First-principles data

Cr₃Ge [Pm3̄n], -1.5% biaxial strain in the (111) plane; PBEsol (remark: doubtful: the average over energy may be far from the value at the Fermi level itself, and can even change the other way); average DOS within approximately ±0.2 eV of the Fermi level: 0.735 states/eV per atom
VCo₂ [Immm], on the lattice of VPt2; LDA (remark: doubtful); average DOS within approximately ±0.2 eV of the Fermi level: 1.771 states/eV per atom; average v_F: 2.039 10⁵ m/s; spin polarization near the Fermi level: -41.00 %; largest local magnetic moment (spin contribution): 1.249 μB
Fe₃C₂ [Cmcm]; r2SCAN (remark: doubtful); average DOS within approximately ±0.2 eV of the Fermi level: 0.401 states/eV per atom; spin polarization near the Fermi level: -21.69 %; largest local magnetic moment (spin contribution): 2.342 μB
HfNi₆As [P4/mmm]; r2SCAN; average DOS within approximately ±0.2 eV of the Fermi level: 0.467 states/eV per atom
Ru₄Pd₄Ni [I4/mmm], +3% uniaxial strain along [001]; PBEsol; average DOS within approximately ±0.2 eV of the Fermi level: 1.467 states/eV per atom; strain energy per atom: 9.821 meV per atom; uniaxial tensile stress (negative in compression): 7.807 GPa
Au₂CdGeS₃Te [Cm]; LDA; average DOS within approximately ±0.2 eV of the Fermi level: 0.046 states/eV per atom
Mg₂Pt₄B [Cmmm], -3% biaxial strain in the (001) plane, other dimensions held; r2SCAN; average DOS within approximately ±0.2 eV of the Fermi level: 0.273 states/eV per atom; strain energy per atom: 40.41 meV per atom; half-trace of the in-plane stress tensor (compression negative): -15.74 GPa
CaLaIr₄As₄ [P4/mmm]; vdW-DF-cx; average DOS within approximately ±0.2 eV of the Fermi level: 0.513 states/eV per atom
ZnInPO [Pmc21], -1.5% uniaxial strain along [100]; r2SCAN; average DOS within approximately ±0.2 eV of the Fermi level: 0.051 states/eV per atom; strain energy per atom: 1.382 meV per atom; uniaxial tensile stress (negative in compression): -1.672 GPa
CoCuAuNi2 [P4mm]; PBEsol; average DOS within approximately ±0.2 eV of the Fermi level: 0.995 states/eV per atom; spin polarization near the Fermi level: -56.19 %; largest local magnetic moment (spin contribution): 1.791 μB
Co4AgFe [Pmm2]; OFR2; average DOS within approximately ±0.2 eV of the Fermi level: 0.870 states/eV per atom; spin polarization near the Fermi level: -66.14 %; largest local magnetic moment (spin contribution): 2.775 μB
1T-titanium diselenide; HSE06+D3(BJ); average DOS within approximately ±0.2 eV of the Fermi level: 0.084 states/eV per atom
Sn₂PbSi₅ [Cmm2]; LDA; average DOS within approximately ±0.2 eV of the Fermi level: 0.048 states/eV per atom
Cu₃AsS₄ [P4̄3m], -0.8% biaxial strain in the (001) plane; LDA; average DOS within approximately ±0.2 eV of the Fermi level: 0.312 states/eV per atom
SrCa4Ag5 [P4/mmm]; r2SCAN+SOC; average DOS within approximately ±0.2 eV of the Fermi level: 0.680 states/eV per atom
ScMoN2 [Pmm2], on the lattice of VMoN2; PBEsol; average DOS within approximately ±0.2 eV of the Fermi level: 0.603 states/eV per atom; average v_F: 2.545 10⁵ m/s
Ca₄AgSnN₂ [Amm2], +2.4% uniaxial strain along [001], other dimensions held; PBEsol; average DOS within approximately ±0.2 eV of the Fermi level: 0.299 states/eV per atom; strain energy per atom: 2.573 meV per atom; uniaxial tensile stress (negative in compression): 1.724 GPa
FeNi₅Pt [Imm2]; MS-PBEl; average DOS within approximately ±0.2 eV of the Fermi level: 0.791 states/eV per atom; spin polarization near the Fermi level: -55.73 %; largest local magnetic moment (spin contribution): 2.962 μB
Al2Ga2SSe5 [P-3m1]; BEEF-vdW; average DOS within approximately ±0.2 eV of the Fermi level: 0.126 states/eV per atom
AuNiSn [P6̄2m]; AM05; average DOS within approximately ±0.2 eV of the Fermi level: 0.576 states/eV per atom
cerium oxyfluoride [P6₃/mmc]; TM; average DOS within approximately ±0.2 eV of the Fermi level: 1.923 states/eV per atom; spin polarization near the Fermi level: 100 %; largest local magnetic moment (spin contribution): 0.960 μB
BaIrIn₂ [Cmcm], at 3 GPa; OFR2; average DOS within approximately ±0.2 eV of the Fermi level: 0.454 states/eV per atom
SrPbZrVO₆ [F4̄3m]; PBEsol; average DOS within approximately ±0.2 eV of the Fermi level: 0.327 states/eV per atom; spin polarization near the Fermi level: 89.39 %; largest local magnetic moment (spin contribution): 0.709 μB
RuNiCu [Imm2]; TPSS; average DOS within approximately ±0.2 eV of the Fermi level: 1.470 states/eV per atom; average v_F: 2.058 10⁵ m/s